Computed values

| Crystal | Symmetry | Method | ε′(633 nm) | Imaginary part of the dielectric function at 633 nm |
|---|---|---|---|---|
| Sr2Ga3Si2 | C2/m | r2SCAN | 4.6 | 19 |
| W5Rh6Pt | Immm | r2SCAN | -4.8 | 40 |
| NiRhCuAl | F-43m | r2SCAN | -3.9 | 19 |
| Y2MgAu3Ga4 | P-4m2 | r2SCAN | -1.1 | 16 |
| Y2Ag5Zn5 | Pmmm | r2SCAN | -11 | 9.3 |
| La4IrPd | P21/m | r2SCAN | -7.2 | 14 |
| La2Ag2GeSi | P3m1 | r2SCAN | -0.82 | 18 |
| Hf4Ru2In5 | P2/m | r2SCAN | -0.02 | 24 |